Task: estimate the RPBE//rev-vdW-DF2 result for the reaction Hf(NH2)Cp2* → HfCp2(NH)* + H* on Hf/N-terminated HfN(100) (remark: this method puts whole depositions too far uphill; an adsorbate's ring lies on the surface, and has nearly left its metal).
Answer: reaction energy (each species adsorbed separately) -0.61 eV

Q: What does PBE0-D3(BJ)//ωB97X-D3(BJ) give for an intermediate of the gas-phase ligand exchange Co(Me-amd)2 + AlH3 → CoH(Me-amd) + AlH2(Me-amd) (quartet, with both the old and the new bonds; Me-amd: N,N'-dimethylacetamidinate) (remark: not checked against measurements)?
A: The enthalpy at 298 K relative to the separated reactants is -224.3 kJ/mol.

Q: What does rev-vdW-DF2//r2SCAN+rVV10 give for the etch step (*O)2Si(OH)2 + HF(g) + HF(g) → (*O)SiF(OH)2 + *OH + HF(g) (HF breaking the Si-O back bond, with a second HF as the proton's relay) on amorphous SiO$_2$ with an OH coverage of 4.1 nm⁻² (site with one Si atom initially bonded to four O atoms (1.60, 1.63, 1.64, 1.64 Å), 1.45 nm² surface cell) (remark: not checked against measurements; a better way to the gas may need less; one patch of a glass that a learned potential made; one site of one small amorphous model; the surface is metastable, as it has a lower form)?
A: The desorption energy of the gaseous product is 0.22 eV.

Q: What does r2SCAN+rVV10 give for acetic acid adsorbed on hydroxylated α-Al2O3(0001), with 5.1 terminal OH and 5.1 bridging OH per nm² (intact molecule, surface coverage 0.73 nm^-2) (remark: a bond of the surface opens)?
A: The deformation energy of the surface is 1.36 eV, the deformation energy of the adsorbate is 0.45 eV, the interaction energy of the deformed adsorbate and surface is -3.35 eV and the nonlocal dispersion term of the adsorption energy is -0.34 eV.

Task: estimate the r2SCAN molecular dynamics result for one impact of a neutral 25 eV Ar atom on bare Si(100) p(2x2) slab with tilted dimers (incident at 55° from the normal, on a line that passes 0.80 Å from Si at the top and 1.31 Å from Si 1.4 Å below the top, slab at 0 K) (remark: one trajectory, not a mean).
Answer: greatest depth of the Ar (below the host's highest atom, negative above it) -1.01 Å, closest approach of the projectile to any Si atom 1.63 Å and greatest recoil energy of any of the slab's Si atoms 9.98 eV

Q: What does r2SCAN-D4//ωB97X-D3(BJ) give for the gas-phase abstraction SiH(CH3)3 + NH2 → Si(CH3)3 + NH3?
A: The reaction enthalpy at 298 K is -53.0 kJ/mol.

Q: What does rev-vdW-DF2 give for a bilayer of SnSSe (Se-Sn-S from the bottom) on SnSSe (S-Sn-Se from the bottom) midway between AbC AbC and AbC BcA stacking (sites lettered from the bottom, anions in capitals) (remark: not checked against measurements; sensitive to the choice of valence shells)?
A: The energy relative to AbC AbC stacking is 27.53 meV per unit cell and the interlayer spacing between the facing atomic planes is 3.196 Å.

Q: What does PBEsol on r2SCAN geometries give for amorphous Ru$_{80}$P$_{20}$ with one added Pt atom (relaxed from the largest voids, site-averaged) (remark: not checked against measurements; a learned potential made the glass)?
A: The solution energy (against bulk Pt) is 0.83 eV and the solution energy at the easiest hop's saddle (against bulk Pt) is 2.14 eV.

Task: estimate the HISS result for a Ge dangling bond (backed by two Si and one Ge) near the interface of SiO2 on relaxed Si0.5Ge0.5(001) (0.5 Å into the Si0.5Ge0.5 from interface 2, total charge 0, reaction: Ge• + HCl → Ge-Cl + H) (remark: one path at one site in one model; a route with other bond changes is lower; the released atom ends up bonded, not free; not checked against measurements).
Answer: forward barrier 0.82 eV and reverse barrier 1.44 eV

Task: estimate the HSE06//r2SCAN+rVV10 result for diamond(111), with one H on each top C atom, after replacing 1.1 H per nm² by F (0.88 nm² surface cell) (remark: r2SCAN+rVV10 missed its lab check on level shifts).
Answer: shift of the vacuum level from the unmodified surface (against the potential deep in the slab) 0.35 eV

Task: estimate the r2SCAN meta-GGA result for B on Ga's site next to In on Ga's site in wurtzite GaN (P63mc) (charge +1, C1 symmetry, local vibrational mode: the 7th highest of 9, in a phonon gap) (remark: its lab check passed, but had no case like this).
Answer: harmonic wavenumber 423 cm-1 and harmonic wavenumber (¹⁰B in place of ¹¹B at the defect's B) 428 cm-1

Q: What does RPBE//r2SCAN+rVV10 give for the removal of one surface atom as NH3(g) on AlN(10-10), with one OH on each top Al and one H on each top N, after adsorbing 6.5 HCl per nm² (0.93 nm² cell) (remark: not checked against measurements; a rebuilt layer, which a real surface needn't reach; an upper bound; the starting surface has a lower form)?
A: The removal energy (at the easiest site found, with any ligands taken from the surface) is 0.36 eV.

Task: estimate the LAK with a full core hole on r2SCAN geometries result for an O atom (neighbours Zn at 1.89 Å (which has 4 O), Zn at 1.92 Å (4 O), Zn at 2.00 Å (4 O), Zn at 2.13 Å (3 O); 3.31 Å from the defect) at an O vacancy (charge 0; the missing O was bonded to 1 Ga and 2 Zn; nearest metals Zn at 1.6 Å, Zn at 1.6 Å, Ga at 1.6 Å, Zn at 3.3 Å and Zn at 3.4 Å) in amorphous ternary oxide containing gallium and zinc in a mole ratio of 1 to 2 (1 eV broadening applied, energy calibrant: measured ZnO peak) (remark: such values missed their lab check; a learned potential made the glass).
Answer: onset of the O K-edge absorption (where the cross-section reaches 0.25 Mb) 531.83 eV, centroid of the O K-edge absorption (over 528 to 548 eV) 538.66 eV, peak energy of the O K-edge absorption (1st of 3 peaks) 534.4 eV, peak energy of the O K-edge absorption (2nd of 3 peaks) 540.3 eV and peak energy of the O K-edge absorption (3rd of 3 peaks) 546.3 eV

Q: What does optB88-vdW//rev-vdW-DF2 give for Al(CH$_3$)$_3$* → Al(CH$_3$)$_2$* + CH$_3$* on the (110) face of RhAl, Al/Rh-terminated, with 3.0 PF$_3$ nm⁻² preadsorbed (surface cell area 1.01 nm²) (remark: the same calculation in rev-vdW-DF2 missed its lab check on clean surfaces' barriers; a bond is so stretched that an adsorbate may be little more than its pieces; an adsorbed state may be short-lived)?
A: The activation barrier from the adsorbed reactant is 0.07 eV.

Q: What does rev-vdW-DF2//r2SCAN+rVV10 give for the etch step *Ru + *Br → RuBr(g) (the Ru is an adatom, and takes Br from the terrace) on Ru(10$\bar{1}$0) bearing 1.1 terrace Br per nm² (0.92 nm² surface cell) (remark: not checked against measurements; another form of the site takes a further ligand with no barrier; its electronic state is in doubt; r2SCAN+rVV10's magnetism here may be an artefact; the open-shell product is less sure)?
A: The overall barrier (largest rise from any state to a later one, desorption included) is 6.78 eV.

Q: What does LAK on r2SCAN geometries give for a Zn atom (neighbours O at 1.90, 2.05 and 2.09 Å; nearest metal Zn at 2.65 Å; 1.9 Å from the defect) at an O vacancy holding one H (charge 0; as H on metal; the missing O was bonded to 1 Ga and 3 Zn; nearest metals Zn at 1.8 Å, Ga at 1.9 Å, Zn at 1.9 Å, Zn at 2.0 Å and Zn at 3.7 Å) in amorphous ternary oxide containing gallium and zinc in a mole ratio of 1 to 1 (remark: not checked against measurements; a learned potential made the glass; it may ionize in a larger cell; the isotropic part lacks core polarization; this form is never the stable one in HSE06)?
A: The isotropic ⁶⁷Zn hyperfine coupling is 372 MHz, the principal ⁶⁷Zn hyperfine value (smallest in size) is 359 MHz, the principal ⁶⁷Zn hyperfine value (middle in size) is 362 MHz and the principal ⁶⁷Zn hyperfine value (largest in size) is 396 MHz.

Q: What does r2SCAN meta-GGA give for Na on Zn's site next to a vacancy of O in wurtzite ZnO (P63mc) (net spin 0 μB at charge +1 and 1 μB at charge 0) (remark: one charge is never the lowest (negative U); one charge would lose its carrier to a band; from an extrapolated curve; such barriers missed their lab check, and real ones can be far lower)?
A: The Marcus capture barrier (electron capture at charge +1) is 0.33 eV, the classical capture barrier from the configuration-coordinate curves (hole capture at charge 0) is 0.02 eV and the Marcus capture barrier (hole capture at charge 0) is 0.05 eV.

Task: estimate the r2SCAN+rVV10 result for Bi_6/GaAs(110) (clean surface) (lowest-energy geometry found, no chemical reaction with the support) (remark: this method missed its lab check).
Answer: binding energy per atom against isolated adatoms (positive if bound) 0.82 eV, energy to detach one atom as an isolated adatom 1.30 eV, binding energy per atom against free atoms (positive if bound) 2.59 eV, energy to split into adsorbed clusters of 4 and 2 atoms 1.09 eV and energy to split into adsorbed clusters of 3 and 3 atoms 1.80 eV

Task: estimate the HSE06 on r2SCAN geometries result for an O atom (bonded to 2 Ga and 1 Zn at 1.85 to 2.02 Å) in amorphous ternary oxide containing gallium and zinc in a mole ratio of 2 to 1 (quenched structure 6, no defects) (remark: such values missed their lab check; a learned potential made the glass).
Answer: quadrupole coupling C_Q of ¹⁷O 5.50 MHz

Q: What does HSE06 hybrid DFT give for Al$_2$SiO$_5$/GaN(0001) interface with a nearby oxygen vacancy (2.5 Å from interface 2 into the amorphous Al$_2$SiO$_5$, N-polar (000$\bar{1}$) GaN/Al$_2$SiO$_5$ interface, site with 1 Al + 1 Si neighbours) (remark: one site in one model; this method missed its lab check)?
A: The isotropic Al-27 hyperfine coupling of the atom with the most spin (charge state +1) is 528.0 MHz.

Q: What does HSE06 hybrid DFT give for Pt_ads on free-standing monolayer penta-PdSe$_2$ (remark: such values missed their lab check)?
A: The transition level above valence band (-1/-2) is 2.69 eV, the transition level below conduction band (-1/-2) is -0.47 eV and the transition level relative to the vacuum level (-1/-2) is -3.29 eV.

Task: estimate the r2SCAN on r2SCAN+rVV10 geometries result for a Cl atom (bonded to Mo; one of 2 alike) of intact adsorbed MoO2Cl2 on hydroxylated (111) surface of MgO with a bridging OH coverage of 13.1 nm⁻² (θ = 1.09 nm⁻²) (remark: a bond of the surface opens; less sure, as electrons probably drifted into a level that the hole pulls down).
Answer: Bader charge of Cl (with the core hole, counting its charge) 0.12 e and adsorbate's gain of Bader electrons with the core hole (which overstates the charge transfer) 0.25

Task: estimate the HSE06 on r2SCAN geometries result for an O atom (bonded to 2 Ga and 1 Zn; 2.85 Å from the defect) at an O vacancy holding one H (charge -1; as H on metal; the missing O was bonded to 2 Ga and 1 Zn; nearest metals Ga at 1.5 Å, Ga at 1.7 Å, Zn at 2.1 Å, Zn at 3.2 Å and Zn at 3.4 Å) in amorphous In-Ga-Zn oxide (In:Ga:Zn = 1:1:2) (remark: such values missed their lab check; a learned potential made the glass; metals trap two of the electrons, and in HSE06 such forms are almost never as stable as charge +1).
Answer: quadrupole coupling C_Q of ¹⁷O 5.83 MHz

Task: estimate the PBEsol on rescaled r2SCAN geometries result for a free-standing 0.47 nm diameter [100] nanowire of Ni2Si (Pnma) (8 atoms per repeat, as Ni5Si3) (remark: not checked against measurements).
Answer: excess energy over the bulk crystal (0 K, surplus atoms referred to diamond Si) 1.364 eV/atom and excess energy per nominal surface area (0 K, surplus atoms referred to diamond Si) 2.41 J/m²